Crystal, Symmetry, Theory, Result
Ta6MoW4Ru, Imm2, SevenNet-l3i5 (machine-learned potential), mean atomic volume 16.9 Å^3/atom
Cu2 La1 O4 Y1, P-3m1, DFT-HSE06, heat of formation -2.50 eV/atom